Computed values

Bi4Mg4CaBa (Cmmm, #65) | revTPSS | electronic density of states near the Fermi level (within about 0.4 eV) 0.110 states/eV per atom